According to a mean-field microkinetic model on RPBE//rev-vdW-DF2 (worse than guessing on published processes), thermal (plasma-free) ALD of Rh on Rh(111), RhH(PF3)4 + HCHO chemistry (doses: 10 Pa for 2 s then 100 Pa for 10 s, with 5 s purges) (remark: this model missed its lab check; no growth of Rh; that may be false, as this functional puts deposition too far uphill) has a net Rh loading per cycle at T = 100 °C of 0.00 atoms/nm², a net Rh loading per cycle at T = 200 °C of 0.00 atoms/nm², a net Rh loading per cycle at T = 300 °C of 0.00 atoms/nm² and a net Rh loading per cycle at T = 400 °C of 0.00 atoms/nm². At the a mean-field microkinetic model on RPBE//rev-vdW-DF2 (worse than guessing on published processes) level, thermal ALD of RhSi on Si-terminated MnP-type RhSi(011) (axes b < a < c) from Rh(CH2CHCH2)3, then SiH2Cl2 (doses: 10 Pa for 2 s then 100 Pa for 10 s, with 5 s purges) (remark: this model missed its lab check; growth from the precursor alone may be false; the precursor already loosens a ligand as it lands; the model has no sink for the precursor's carbon, so any that stays limits growth; some by-products' volatility is assumed; unlimited, CVD-like growth from an endless supply of gas, with solid C favoured) shows a net Rh loading per cycle at T = 400 °C of 0.54 atoms/nm² and a net Si loading per cycle at T = 400 °C of 0.54 atoms/nm².